Within DFT-PBE, the point defect In_Pt in PtCdF₆ in R3̄ (substitution level 1/4) is found to have a substitutional energy of -3.34 eV.
Within DFT-PBEsol, Nb₂CrCN₂(001) in Immm (4.6 Å slab) is found to have an electronic density of states near the Fermi level (within about 0.2 eV) of 0.555 states/eV per atom, a spin polarisation in the vicinity of the Fermi level of -1.34 % and a largest local spin magnetic moment μ_spin of 1.883 μB.
InGaB2N4 in I-4 was studied in DFT-PBEsol, where its volume per atom equals 8.9 Å³/atom.
Within DFT-PBE, the point defect Sn_Sb in ordered AlAs₀.₈Sb₀.₂ in I4̄ (substitution level 1/4) is found to have a theoretical max. energy gap near EF of 1.254 eV and a theoretical ε(lowest unoccupied) − ε(highest occupied) of 0.000 eV.